DFT results

| Crystal | Space group | Case | Theory | Remark | Result |
|---|---|---|---|---|---|
| CoPtNi2 | I-4m2 | - | EAM (force field) | without LO-TO splitting | highest Γ-point phonon frequency 283 cm^-1 |
| Ag3AuC4N4S4 | P1, #1 | - | sX-LDA | - | calculated band gap E_g 3.32 eV |
| ordered Zn0.75Hg0.25Se | Pmm2, #25 | ordered Pmm2 structure | HSE06 | - | volume per atom 24.6 Å3/atom |
| RbZn2Cl5 | C2, #5 | - | SOGGA | - | effective mass of electrons 0.43 m₀ |
| AgCuAu2Sn2 | Immm, #71 | ε_[100] = -2%, uniaxial | r2SCAN | - | longest Cu–X distance (X = first-shell neighbor) 3.082 Å; mean transverse strain ε_trans 0.836 % |
| Fe5BPb2 | I4/mcm, #140 | - | PBEsol | doubtful: it relaxed to a cell whose proportions differ from the given one's by over 8% | net spin moment 1.32 μB per atom |
| CaPb2Te3 | Immm, #71 | ε = +1% along [010], all other strain components zero | r2SCAN | - | calculated E_g (direct) 1.708 eV |
| MoNbSeTe3 | P3m1, #156 | - | SOGGA | - | net spin moment 0.04 μB per atom |
| Cu6BiSbSe8 | Amm2, #38 | - | r2SCAN | - | longest Sb–X distance (X = first-shell neighbor) 2.689 Å |
| Sc2Cu6Ge | C2/m | at 3 GPa | r2SCAN | - | unit-cell edge length a 8.478 Å; unit cell dimension b 5.206 Å; unit-cell edge length c 5.791 Å; mass per unit volume 7.158 g/cm³; mean nearest-neighbour (NN) spacing 2.429 Å; shortest Sc–X distance (X in the first shell) 2.721 Å |
| ZrNbSe4 | P2/m, #10 | ε_[001] = -1.5%, uniaxial | GFN1-xTB (tight binding) | doubtful: it relaxed to a cell whose proportions differ from the given one's by over 8% | volume per atom 20.5 Å3/atom |
| SnTe3 | P4/nmm, #129 | P4/nmm symmetry prior to optimization | r2SCAN+rVV10 | - | compression modulus 49 GPa |
| ordered Ga0.8Al0.2P0.6Sb0.4 | Imm2, #44 | - | SG4 | doubtful: it includes the strain energy of another functional's geometry | ΔE_f -0.20 eV per atom |
| Cr2TiNbN4 | P2/m, #10 | magnetic ordering: UUD | r2SCAN | - | DOS near E_F (about ±0.4 eV) 0.436 states/eV per atom; spin polarisation in the vicinity of the Fermi level -5.20 %; largest single-site spin moment (m_max) 2.574 μB; energy relative to the ferromagnetically initialized state 68.25 meV per Cr atom |
| NaMoIn2F6 | Fm-3m, #225 | - | r2SCAN | - | volume per atom 15.8 Å3/atom |
| VMoNi8 | P4/m, #83 | ε_[100] = +1.6%, uniaxial | HSE06 | - | calculated band gap E_g 0.00 eV |
| ordered Mg0.5Hg0.5Se | I-42d, #122 | - | LDA | - | volume per atom 26.3 Å3/atom |
| CV2 | Pbcn | at 10 GPa | r2SCAN+rVV10 | - | R(589 nm) 57.02 %; refractive index at 589 nm 3.833; extinction coefficient at 589 nm 3.509; refractive index at 193 nm 2.105; extinction coefficient at 193 nm 2.644 |
| NbAg8 | I4/mmm, #139 | - | PBEsol | without LO-TO splitting | highest Γ-point phonon frequency 179 cm^-1 |
| Ba2SrSn2O7 | I4/mmm, #139 | 5 GPa | r2SCAN | doubtful | hole effective mass (harmonic mean over directions) 2.933 m₀ |
| Ti4Au3 | I4/mmm, #139 | - | MACE-MPA-0 (machine-learned potential) | - | elastic tensor component C44 96.70 GPa; Voigt-Reuss-Hill Poisson ratio ν_VRH 0.323; longitudinal wave speed c_L in a polycrystal 4.521 km/s; polycrystalline shear wave velocity 2.313 km/s; Debye temperature from elastic wave velocities 300.3 K |
| ZrRh6Ga | P4/mmm | - | r2SCAN | - | DOS near E_F (about ±0.2 eV) 0.743 states/eV per atom |
| MgAl2Se4 | Ima2, #46 | ordered Ima2 structure | HSE06 | - | ΔE_f -1.10 eV per atom |
| Y4SiPTeSe | Imma, #74 | C2/m atomic arrangement with 100% mixed pairs | PBEsol | - | volume per atom 24.5 Å3/atom |
| ZnSc2GeO6 | P4/mmm | - | PBEsol | - | volume per atom 10.5 Å3/atom |
| T′-lanthanum cuprate | I4/mmm, #139 | under biaxial strain of +0.8% in the (100) plane | PBEsol | - | DOS near E_F (about ±0.2 eV) 0.119 states/eV per atom; E_strain 0.927 meV atom⁻¹; mean in-plane stress σ_∥ (positive = tensile) 1.589 GPa |
| Cd4Sb2S | I4/mmm | - | PBEsol | - | volume per atom 26.7 Å3/atom |
| Mg3PN3 | P63/mmc, #194 | 1.5 GPa | HSE06 | - | calculated band gap E_g 0.00 eV |
| HgPb3Se2Te2 | R3m | - | PET-MAD-S 1.6 (machine-learned potential) | - | elastic tensor component C11 42.26 GPa; elastic tensor component C12 54.83 GPa; elastic tensor component C13 34.79 GPa; elastic tensor component C33 63.01 GPa; elastic tensor component C44 -9.27 GPa |
| LaRh2O6 | P-31m | +2.4% biaxial strain in the (10-10) plane | MACE-MPA-0 (machine-learned potential) | - | E_strain 8.625 meV atom⁻¹; mean in-plane stress σ_∥ (positive = tensile) 4.130 GPa |
| RbRuS2 | C2/c, #15 | 4.5 GPa | LDA | doubtful: the average over energy may be far from the value at the Fermi level itself, and can even change the other way | DOS near E_F (about ±0.2 eV) 0.541 states/eV per atom |
| C10H22MnN4O16P4 | P-1 | at 5 GPa | rVV10 | - | lowest zone-center optical phonon frequency (negative if imaginary) 64.26 cm^-1 |